DFT results

PET-OMAD-S (machine-learned potential) gives AgPd$_{2}$Sc$_{2}$ (P4/mbm) a single-crystal elastic constant C44 of 42.49 GPa, a Poisson's ratio ν$_{H}$ in the Hill approximation of 0.348, a longitudinal wave velocity of the polycrystalline aggregate of 4.495 km/s, a polycrystalline transverse sound velocity of 2.169 km/s and an elastic-constant Debye temperature T$_{D}$ of 277.7 K. EAM (force field) gives WPd3Cu2 (P4/mmm) (remark: doubtful: it relaxed to a cell whose proportions differ from the given one's by over 8%) a single-crystal elastic constant C44 of 68.14 GPa, a Poisson's ratio ν$_{H}$ in the Hill approximation of 0.384, a longitudinal wave velocity of the polycrystalline aggregate of 4.173 km/s, a polycrystalline transverse sound velocity of 1.812 km/s and an elastic-constant Debye temperature T$_{D}$ of 249.4 K. PET-OMAD-S (machine-learned potential) predicts that Al$_{3}$As$_{3}$BiGa (R3m) has a single-crystal elastic constant C44 of 27.11 GPa, a highest zone-center phonon frequency of the computed cell of 348.7 cm-1, a Poisson's ratio ν$_{H}$ in the Hill approximation of 0.277, a longitudinal wave velocity of the polycrystalline aggregate of 4.474 km/s, a polycrystalline transverse sound velocity of 2.486 km/s and an elastic-constant Debye temperature T$_{D}$ of 282.3 K. SevenNet-0 (machine-learned potential) gives Ge$_{2}$NbTi$_{2}$ (P4/mbm) a single-crystal elastic constant C44 of 40.70 GPa, a Poisson's ratio ν$_{H}$ in the Hill approximation of 0.363, a longitudinal wave velocity of the polycrystalline aggregate of 5.348 km/s, a polycrystalline transverse sound velocity of 2.483 km/s and an elastic-constant Debye temperature T$_{D}$ of 327.1 K. MACE-MPA-0 (machine-learned potential) predicts that AsCuOTh (P4/nmm) has a single-crystal elastic constant C44 of 73.26 GPa, a Poisson's ratio ν$_{H}$ in the Hill approximation of 0.299, a longitudinal wave velocity of the polycrystalline aggregate of 4.638 km/s, a polycrystalline transverse sound velocity of 2.482 km/s and an elastic-constant Debye temperature T$_{D}$ of 323.6 K. bond-order (force field) predicts that ordered Cd$_{0.6}$Zn$_{0.4}$Te (I$\bar{4}$m2) has a single-crystal elastic constant C44 of 25.86 GPa, a Poisson's ratio ν$_{H}$ in the Hill approximation of 0.306, a longitudinal wave velocity of the polycrystalline aggregate of 3.470 km/s, a polycrystalline transverse sound velocity of 1.836 km/s and an elastic-constant Debye temperature T$_{D}$ of 193.9 K. SevenNet-0 (machine-learned potential) predicts that Co$_{2}$Se$_{3}$ (R$\bar{3}$c) has a single-crystal elastic constant C44 of 29.55 GPa, a Poisson's ratio ν$_{H}$ in the Hill approximation of 0.375, a longitudinal wave velocity of the polycrystalline aggregate of 4.468 km/s, a polycrystalline transverse sound velocity of 1.999 km/s and an elastic-constant Debye temperature T$_{D}$ of 263.2 K. EAM (force field) gives Al$_{6}$Cu$_{3}$Ni (P3m1) a single-crystal elastic constant C44 of 17.08 GPa, a Poisson's ratio ν$_{H}$ in the Hill approximation of 0.454, a longitudinal wave velocity of the polycrystalline aggregate of 4.822 km/s, a polycrystalline transverse sound velocity of 1.405 km/s and an elastic-constant Debye temperature T$_{D}$ of 189.6 K. PET-OMAD-S (machine-learned potential) gives S$_{2}$SeY$_{4}$ (R$\bar{3}$m) a single-crystal elastic constant C44 of 47.94 GPa, a Poisson's ratio ν$_{H}$ in the Hill approximation of 0.277, a longitudinal wave velocity of the polycrystalline aggregate of 4.938 km/s, a polycrystalline transverse sound velocity of 2.742 km/s and an elastic-constant Debye temperature T$_{D}$ of 319.1 K. PET-OMat-S (machine-learned potential) predicts that Al$_{2}$As$_{5}$BGa$_{2}$ (R3m) has a single-crystal elastic constant C44 of 38.25 GPa, a Poisson's ratio ν$_{H}$ in the Hill approximation of 0.248, a Vickers hardness H$_{V}$ from an empirical formula of 6.393 GPa, a longitudinal wave velocity of the polycrystalline aggregate of 5.344 km/s, a polycrystalline transverse sound velocity of 3.094 km/s and an elastic-constant Debye temperature T$_{D}$ of 366.4 K. MEAM (force field) predicts that Co$_{4}$Cr (I4/m) has a single-crystal elastic constant C44 of 75.57 GPa, a Poisson's ratio ν$_{H}$ in the Hill approximation of 0.348, a longitudinal wave velocity of the polycrystalline aggregate of 5.707 km/s, a polycrystalline transverse sound velocity of 2.752 km/s and an elastic-constant Debye temperature T$_{D}$ of 412.7 K. PET-OMAD-S (machine-learned potential) predicts that Y2Pd2Au (P4/mbm) has a single-crystal elastic constant C44 of 39.60 GPa, a Poisson's ratio ν$_{H}$ in the Hill approximation of 0.354, a longitudinal wave velocity of the polycrystalline aggregate of 3.840 km/s, a polycrystalline transverse sound velocity of 1.827 km/s and an elastic-constant Debye temperature T$_{D}$ of 224.2 K. MACE-MPA-0 (machine-learned potential) gives ScAuIn (P-6m2) a single-crystal elastic constant C44 of 29.57 GPa, a Poisson's ratio ν$_{H}$ in the Hill approximation of 0.322, a longitudinal wave velocity of the polycrystalline aggregate of 3.809 km/s, a polycrystalline transverse sound velocity of 1.950 km/s and an elastic-constant Debye temperature T$_{D}$ of 235.7 K. PET-OMat-S (machine-learned potential) gives Mg$_{4}$PdZn$_{2}$ (R$\bar{3}$m) a single-crystal elastic constant C44 of 25.03 GPa, a Poisson's ratio ν$_{H}$ in the Hill approximation of 0.294, a longitudinal wave velocity of the polycrystalline aggregate of 4.473 km/s, a polycrystalline transverse sound velocity of 2.415 km/s and an elastic-constant Debye temperature T$_{D}$ of 300.8 K. PBEsol predicts that Sr2AsBr (I41/amd) has a single-crystal elastic constant C44 of 15.25 GPa, a highest zone-center phonon frequency of the computed cell of 168.9 cm-1, a Poisson's ratio ν$_{H}$ in the Hill approximation of 0.232, a longitudinal wave velocity of the polycrystalline aggregate of 3.707 km/s, a polycrystalline transverse sound velocity of 2.190 km/s and an elastic-constant Debye temperature T$_{D}$ of 228.6 K. SevenNet-0 (machine-learned potential) gives Co$_{3}$MnNi$_{3}$ (P6$_{3}$/m) a single-crystal elastic constant C44 of 66.08 GPa, a highest zone-center phonon frequency of the computed cell of 302.6 cm-1, a Poisson's ratio ν$_{H}$ in the Hill approximation of 0.315, a longitudinal wave velocity of the polycrystalline aggregate of 5.262 km/s, a polycrystalline transverse sound velocity of 2.734 km/s and an elastic-constant Debye temperature T$_{D}$ of 409.3 K. SevenNet-l3i5 (machine-learned potential) gives Pd$_{2}$Se$_{6}$Te (P$\bar{3}$1m) a single-crystal elastic constant C44 of 4.57 GPa, a Poisson's ratio ν$_{H}$ in the Hill approximation of 0.356, a longitudinal wave velocity of the polycrystalline aggregate of 2.328 km/s, a polycrystalline transverse sound velocity of 1.101 km/s and an elastic-constant Debye temperature T$_{D}$ of 131.3 K. EAM (force field) gives Co4Ni5 (I4/mmm) a single-crystal elastic constant C44 of 113.6 GPa, a Poisson's ratio ν$_{H}$ in the Hill approximation of 0.317, a longitudinal wave velocity of the polycrystalline aggregate of 5.609 km/s, a polycrystalline transverse sound velocity of 2.904 km/s and an elastic-constant Debye temperature T$_{D}$ of 435.0 K. MACE-MPA-0 (machine-learned potential) predicts that Ba$_{2}$PSb$_{2}$Sc$_{2}$ (I4/mmm) has a single-crystal elastic constant C44 of 15.50 GPa, a Poisson's ratio ν$_{H}$ in the Hill approximation of 0.240, a longitudinal wave velocity of the polycrystalline aggregate of 3.878 km/s, a polycrystalline transverse sound velocity of 2.269 km/s and an elastic-constant Debye temperature T$_{D}$ of 236.3 K. PET-OMAD-S (machine-learned potential) predicts that Pd2CuSn4 (R-3m) has a single-crystal elastic constant C44 of 36.30 GPa, a Poisson's ratio ν$_{H}$ in the Hill approximation of 0.363, a longitudinal wave velocity of the polycrystalline aggregate of 3.834 km/s, a polycrystalline transverse sound velocity of 1.779 km/s and an elastic-constant Debye temperature T$_{D}$ of 218.4 K. PET-OMat-S (machine-learned potential) predicts that Au$_{2}$MoPd$_{2}$ (P$\bar{3}$m1) has a single-crystal elastic constant C44 of 22.17 GPa, a Poisson's ratio ν$_{H}$ in the Hill approximation of 0.410, a longitudinal wave velocity of the polycrystalline aggregate of 3.683 km/s, a polycrystalline transverse sound velocity of 1.435 km/s and an elastic-constant Debye temperature T$_{D}$ of 190.6 K. PET-OMat-S (machine-learned potential) predicts that Co$_{3}$Ni$_{4}$ (I4/mmm) has a single-crystal elastic constant C44 of 136.4 GPa and a Poisson's ratio ν$_{H}$ in the Hill approximation of 0.277. SevenNet-l3i5 (machine-learned potential) predicts that BaBeHP (P3m1) has a single-crystal elastic constant C44 of 37.38 GPa, a Poisson's ratio ν$_{H}$ in the Hill approximation of 0.304, a longitudinal wave velocity of the polycrystalline aggregate of 5.096 km/s, a polycrystalline transverse sound velocity of 2.704 km/s and an elastic-constant Debye temperature T$_{D}$ of 345.6 K. MACE-MPA-0 (machine-learned potential) gives BiCaCu (P6$_{3}$mc) a single-crystal elastic constant C44 of 37.29 GPa, a Poisson's ratio ν$_{H}$ in the Hill approximation of 0.246, a longitudinal wave velocity of the polycrystalline aggregate of 3.361 km/s, a polycrystalline transverse sound velocity of 1.951 km/s and an elastic-constant Debye temperature T$_{D}$ of 223.7 K.